Calculated properties

## monoclinic C10H4Ba2O9 (C2/c, No. 15)
r²SCAN+rVV10 results
dNN(H–O): 0.98 Å
dNN(H–C): 1.08 Å
dNN(C–O): 1.25 Å
shortest C–C distance: 1.39 Å
dNN(Ba–O): 2.64 Å

## V4AuGaC2 (P-6m2)
r2SCAN results
dNN(V–C): 2.00 Å
dNN(V–Ga): 2.70 Å
dNN(V–Au): 2.81 Å

## orthorhombic CdHgGeO4 (Cmcm, No. 63)
r2SCAN results
dNN(Ge–O): 1.76 Å
dNN(Hg–O): 2.09 Å
dNN(Cd–O): 2.30 Å

## benitoite-type TiBaGe3O9
r2SCAN results
dNN(Ge–O): 1.73 Å
dNN(Ti–O): 1.95 Å
dNN(Ba–O): 2.80 Å

## orthorhombic Pt2CrSi3 (Pmc2_1, No. 26)
r2SCAN results
dNN(Pt–Si): 2.38 Å
dNN(Cr–Si): 2.44 Å

## monoclinic Cu3Pd6Co (P2_1/m, No. 11)
r2SCAN results
dNN(Co–Pd): 2.55 Å
dNN(Pd–Cu): 2.56 Å
shortest Pd–Pd distance: 2.69 Å

## rhombohedral SrRaPo2 (R-3m, No. 166)
r²SCAN+rVV10 results
dNN(Sr–Po): 3.45 Å
dNN(Ra–Po): 3.64 Å

## monoclinic NbBaTl2Cl8 (P2/m, No. 10)
r²SCAN+rVV10 results
dNN(Nb–Cl): 2.34 Å
dNN(Tl–Cl): 3.01 Å
dNN(Ba–Cl): 3.07 Å

## tetragonal Rh2HfLa (P4/mmm, No. 123)
r2SCAN results
dNN(Hf–Rh): 2.76 Å
dNN(La–Rh): 3.19 Å

## trigonal HfGaRbBr6 (P-31c, No. 163)
r²SCAN+rVV10 results
dNN(Hf–Br): 2.61 Å
dNN(Ga–Br): 3.05 Å
dNN(Rb–Br): 3.35 Å

## Ba2Ag6Ga3 (P-62m)
r2SCAN results
dNN(Ag–Ga): 2.65 Å
dNN(Ba–Ag): 3.36 Å

## Mo2CrGe (P42/mmc)
r2SCAN results
shortest Cr–Cr distance: 2.40 Å
shortest Mo–Mo distance: 2.43 Å
dNN(Mo–Ge): 2.69 Å

## Sr3Rh2Cu (R-3c)
r2SCAN results
dNN(Rh–Cu): 2.44 Å
dNN(Sr–Rh): 3.10 Å

## orthorhombic AuPd2Ti2 (Cmcm, No. 63)
r2SCAN results
dNN(Ti–Pd): 2.62 Å
dNN(Ti–Au): 2.78 Å

## monoclinic Cd2Ba2As3 (C2/m, No. 12)
r²SCAN+rVV10 results
shortest As–As distance: 2.49 Å
dNN(Cd–As): 2.72 Å
dNN(Ba–As): 3.25 Å

## monoclinic Cr16SiC4 (C2/m, No. 12)
r2SCAN results
dNN(Cr–C): 2.02 Å
dNN(Cr–Si): 2.47 Å